Formula & Symmetry & Functional & Magnetic moment [μB per atom] \\
\hline
MnCu4Sn & F-43m & r2SCAN & 0.00 \\
CsAlO$_2$ & Fd-3m & PBE & 0.00 \\
Cu$_2$MgBr$_4$ & P-42m & r2SCAN+rVV10 & 0.00 \\
CdVBr$_4$ & P2/m & r2SCAN & 0.00 \\
PbSn$_3$O$_8$ & P2$_1$/c & r2SCAN+rVV10 & 0.00 \\
Mn$_2$IrAu$_2$ & I4/mmm & r2SCAN & 0.00 \\
Rb$_2$CrHfO$_4$ & P2/m & r2SCAN & 0.00 \\
Cu$_7$S$_6$ & R-3m & r2SCAN & 0.00 \\
SbTe & P-3m1 & vdW-DF-cx & 0.00 \\
BiCuI$_4$ & Imma & r2SCAN+rVV10 & 0.00 \\
NaBe$_2$(BO$_3$)F$_2$ & C2 & HSE06 & 0.00 \\
trirutile CoTa$_2$O$_6$ & - & PBE & 0.00 \\
K$_3$CrO(CO$_3$)$_2$ & Cmmm & r2SCAN+U & 0.00 \\
BaAl$_2$SiTe$_6$ & P1 & HSEsol & 0.00 \\
Lu$_2$HgTe$_4$ & P-3m1 & r2SCAN+rVV10 & 0.00 \\
K$_6$CdO$_4$ & P6$_3$mc & r2SCAN & 0.00 \\